With r2SCAN+rVV10 with HSE06 band edges, we obtain for Cl replacing O (ClO) in C₃H₃InO₆ in No. 173 (site 6c at 0.02 0.58 0.76) (remark: further charges may be stable) a ZPL (h⁺ capture at q = -1) of 3.77 eV, a structural relaxation energy after a defect of charge -1 captures a hole of 1.38 eV, a mean phonon energy ħω for hole capture at q = -1 of 84 meV, an emission peak energy for radiative hole capture in charge state -1 of 2.39 eV and a full width at half maximum of the emission band at 300 K for hole capture at charge -1 of 0.83 eV.
With r2SCAN with HSE06 band edges, we obtain for Nb on Hf's site in MgHf2O5 in Cmcm a ZPL (h⁺ capture at q = 0) of 4.31 eV, a structural relaxation energy after a defect of charge 0 captures a hole of 1.10 eV, a mean phonon energy ħω for hole capture at q = 0 of 78 meV, a lower limit of the Huang-Rhys parameter for hole capture at q = 0 of 14.2, a ΔEb (classical, nonradiative hole capture, q = 0) of 2.35 eV and an emission peak energy for radiative hole capture in charge state 0 of 3.21 eV.
With HSE06, we obtain for substitutional F (FTe) in trigonal Te a 0–0 transition energy for electron capture starting from charge state 0 of 0.33 eV and a classical barrier for nonradiative electron capture in the 0 charge state of 0.01 eV.
With HSE06, we obtain for W replacing In (WIn) in zinc-blende InP in No. 216 a ZPL (h⁺ capture at q = 0) of 1.12 eV, a structural relaxation energy after a defect of charge 0 captures a hole of 0.11 eV, an emission peak energy for radiative hole capture in charge state 0 of 1.01 eV and a full width at half maximum of the emission band at 300 K for hole capture at charge 0 of 0.18 eV.
With r2SCAN+rVV10 with HSE06 band edges, we obtain for interstitial Te (Teᵢ) in CdBeTe₂ in No. 122 a ZPL (h⁺ capture at q = -2) of 1.87 eV, a structural relaxation energy after a defect of charge -2 captures a hole of 0.52 eV and an emission peak energy for radiative hole capture in charge state -2 of 1.35 eV.
Calculations on a Mg monovacancy (VMg) in MgNH in No. 175 (site 6j at 0.07 0.43 0) with r2SCAN with HSE06 band edges yield a 0–0 transition energy for electron capture starting from charge state +2 of 2.31 eV.
Calculations on a Ti-on-Hf antisite defect (TiHf) in ordered Hf₀.₇₅Ti₀.₂₅O₂ in No. 121 (site 4d at 0 0.5 0.25) with r2SCAN with HSE06 band edges (remark: further charges may be stable) yield a ZPL (h⁺ capture at q = -1) of 4.23 eV, a ΔEb (classical, nonradiative hole capture, q = -1) of 2.94 eV and an emission peak energy for radiative hole capture in charge state -1 of 3.30 eV.
Calculations on Ge on Al's site in AlF3 in Cmcm (site 8d at 0.25 0.25 0) with r2SCAN with HSE06 band edges (remark: further charges may be stable) yield a ZPL (h⁺ capture at q = -1) of 6.51 eV, a structural relaxation energy after a defect of charge -1 captures a hole of 2.31 eV, a mean phonon energy ħω for hole capture at q = -1 of 61 meV, an emission peak energy for radiative hole capture in charge state -1 of 4.20 eV and a full width at half maximum of the emission band at 300 K for hole capture at charge -1 of 0.97 eV.